DFT results

BEEF-vdW + harmonic transition-state theory on rescaled rev-vdW-DF2 geometries and vibrations predicts that outward diffusion of C at the Co/Si-terminated CoSi(100) surface (1.3 C atoms/nm², from its most stable site up to 2.15 Å deep to that on the surface) (remark: not checked against measurements; almost no barrier, so only a formal rate) has a log₁₀(k/s⁻¹) at 200 °C of 13.0, a log₁₀(k/s⁻¹) at 300 °C of 13.0 and a log₁₀(k/s⁻¹) at 400 °C of 13.0.
r2SCAN+rVV10 predicts that an isolated slab with 6 metal-atom layers built from bulk ferroelectric Pca21 ZrO2 in the (001) orientation (bulk polarization along c, both surfaces with 2 H2O adsorbed apiece per 27 Å² cell, surface polarity assigned as cleaved) (remark: not checked against measurements; the film left that phase as it relaxed, and what it became depends on the search) has a slab energy in excess of the bulk crystal and free H2O at 0 K, divided by the total area of both surfaces of -0.135 J m-2 and an E − E_ref (ref.: bulk monoclinic P21/c with isolated H2O at 0 K) of -2.8 meV per cation.
PBE0-D3(BJ)//ωB97X-D3(BJ) gives gaseous Si(NsBu2) (name: (di-sec-butylamido)silicon) (remark: not checked against measurements) a vertical ionization energy of 6.16 eV and an adiabatic ionisation energy of 5.80 eV.
ωB97M(2) with measured sublimation enthalpies gives conversion of one IrF6(g) with 3 SiH(CH3)3(g) to Ir(s), releasing 3 SiF(CH3)3(g) and 3 HF(g) (remark: the same calculation in ωB97M-V missed its lab check) a change in enthalpy on reaction, ΔH, at 298 K of -11.37 eV.
r2SCAN+rVV10 gives monoclinic (P21/c) ZrO2 with N on 1.56% of the anion sites and F on 1.56% of the anion sites (stress-free, Zr32O62NF cell) a β angle of 99.3 ° and a cell volume per cation of 35.16 Å^3.
rev-vdW-DF2//r2SCAN+rVV10 predicts that the reaction Mn(CO)* + CO(g) → Mn(CO)2* at a top Mn atom (originally bonded to 5 Cl) on MnCl2(10-14) slab (1.58 nm² slab cell) (remark: not checked against measurements; a state may be metastable) has a reaction energy of ligand uptake of 0.22 eV.
r2SCAN on HSE06 geometries predicts that a defect pair of O incorporated on the C sublattice and O incorporated on the C sublattice (O_C–O_C) in 4H-carborundum (4H polytype, charge -1, spin 1/2, on the hexagonal site of C and the hexagonal site of C, about C1 symmetry, nucleus: Si with 3 C at 1.94 to 1.98 Å and 1 Si at 2.35 Å, 2.9 Å from the atom with the most spin) (remark: the isotropic part lacks core polarization) has an isotropic hyperfine interaction with the ²⁹Si nucleus of -6.31 MHz and an axial component b of the ²⁹Si hyperfine tensor (A∥ = a + 2b) of -8.60 MHz.
PBEsol ΔSCF on HSE06 geometries gives an In atom (bonded to 6 O at 2.09 to 2.31 Å; 2.2 Å into the amorphous InGaZnO4 from the interface) in a stack of amorphous SiO2 film on amorphous InGaZnO4 (remark: atoms' shifts narrowly missed their lab check; one small model of the interface) an In 3d CLS vs. mean BE inside a-InGaZnO4 of 0.38 eV, an initial-state component of the indium 3d chemical shift from the mean peak position inside the amorphous InGaZnO4 of 0.28 eV and a final-state screening component of the In 3d XPS shift from the mean line in the bulk-like region of the amorphous InGaZnO4 of 0.10 eV.